rhombohedral Ru2CoAl4 in R-3m, No. 166; GGA-PBEsol; bulk modulus K: 167 GPa
Ni2CuSn4 in R-3m; PET-OMat-S (machine-learned potential); bulk modulus K: 86 GPa
CrIrZn4 in C2/m; r²SCAN (remark: not the ground state); bulk modulus K: 145 GPa
ScMnGe in P-62m; GGA-PBEsol; bulk modulus K: 122 GPa
V3CrC4 in P4/mmm; HSE; bulk modulus K: 352 GPa
hexagonal Ni8PdAu3 in P-6m2, No. 187; EAM (force field); bulk modulus K: 137 GPa
trigonal Ba3SrGe2O6 in P-3m1, No. 164; GGA-PBEsol; bulk modulus K: 68 GPa
hexagonal SrPd3Li2 in P6/mmm, No. 191; PET-OMat-S (machine-learned potential); bulk modulus K: 64 GPa
trigonal PtTl2F6 in P-3m1, No. 164; DFT-LDA; bulk modulus K: 56 GPa
monoclinic HfAu4Hg in C2/m, No. 12; MACE-MPA-0 (machine-learned potential) (remark: doubtful: it relaxed to a cell whose proportions differ from the given one's by over 8%); bulk modulus K: 98 GPa
orthorhombic KBa2BiO5 in Immm, No. 71; GGA-PBEsol; bulk modulus K: 75 GPa
monoclinic bismuth dioxide in C2/c, No. 15; r²SCAN; bulk modulus K: 82 GPa
cubic MgHg3S4 in P-43m, No. 215; HSE; bulk modulus K: 59 GPa
tetragonal CoNi5Cu4 in P4/mmm, No. 123; PET-OMat-S (machine-learned potential); bulk modulus K: 179 GPa
tetragonal SmZn2Ge2 in I4/mmm, No. 139; PET-OMat-S (machine-learned potential) (remark: doubtful: it relaxed to a cell whose proportions differ from the given one's by over 8%); bulk modulus K: 76 GPa
NiAs-type zirconium monotelluride; r²SCAN; bulk modulus K: 99 GPa